Computed values

We ran PBEsol on Hf5Hg [P4/mmm] and found that its D(E) averaged from about 0.2 eV below to about 0.2 eV above E_F is 1.147 states/eV per atom.

When Pb3 S3 Se1 Sn1 [Cm, #8] is calculated with HSE06, the calculated E_g is 0.34 eV.

We ran PET-OMat-S (machine-learned potential) on S2 Sc3 Te2 [C2/m, #12] and found that its atomic volume is 23.8 Å³/atom.

We ran AM05 on O4 W2 Zn1 [Fd3̄m, #227] and found that its D(E) averaged from about 0.4 eV below to about 0.4 eV above E_F is 0.392 states/eV per atom.

We ran r2SCAN on BaRaCaWO6 [F-43m] (remark: without LO-TO splitting) and found that its ω_max(Γ) is 826 cm-1.

We ran r2SCAN on Al4 Cu2 Rh1 [Cmmm, #65] (remark: without LO-TO splitting) and found that its ω_max(Γ) is 380 cm-1.

When Ag2 Ba1 S4 Sn1 [I222, #23] (-3.6% uniaxial strain along [010], other dimensions held) is calculated with PBEsol, the total energy per atom referenced to zero strain is 5.727 meV per atom and the tension-positive uniaxial stress is -2.260 GPa.

When Al3 Ga1 N6 Y2 [P6̄m2, #187] is calculated with PBEsol, the Debye temperature (elastic) is 539.7 K.

We ran r2SCAN on NbOIBr2 [C2] and found that its calculated minimum vertical band gap is 1.450 eV.

We ran mTASK on Fe1 Ga1 [Pm3̄m, #221] (on the lattice of FeAl) and found that its D(E) averaged from about 0.2 eV below to about 0.2 eV above E_F is 0.780 states/eV per atom, its average band velocity magnitude at E_F is 4.414 10⁵ m/s, its spin polarization ratio near the Fermi energy is -74.81 % and its highest spin moment of any atom is 2.539 μ_B.

We ran PBEsol on MgCu2Zn4 [I4/mmm] and found that its frequency of the lowest Γ-point optical mode (negative values denote imaginary frequencies) is 82.23 cm-1, its phonon-limited basal-plane resistivity at room temperature is 7.487 μΩ-cm, its 300 K lattice-scattering resistivity along c is 11.34 μΩ-cm, its λ_e-ph is 0.391 and its average distance an electron travels between collisions at room temperature is 12.66 nm.

When Ge1 Hf1 [P2₁/m, #11] is calculated with HSE06, the atomic volume is 18.1 Å³/atom.

When Cu1 Ga3 Mg2 [Pmm2, #25] is calculated with HSE12+SOC (remark: doubtful: the k-mesh, or the interpolation on it, may be too coarse), the D(E) averaged from about 0.2 eV below to about 0.2 eV above E_F is 0.233 states/eV per atom.

We ran r2SCAN on ZnHgTe2 [P3m1] (+1.5% biaxial strain in the (11-20) plane) and found that its strain along the (112̄0) plane normal is -1.262 %.

When Ca1 In1 Mg1 Sc1 [F4̄3m, #216] is calculated with r2SCAN, the λ_e-ph is 0.190 and the average distance an electron travels between collisions at room temperature is 11.87 nm.

When Au1 Ba2 Cu1 O4 [P4/mmm, #123] (-3% biaxial strain in the (100) plane) is calculated with SevenNet-0 (machine-learned potential), the total energy per atom referenced to zero strain is 13.60 meV per atom and the average in-plane stress (tensile positive) is -4.114 GPa.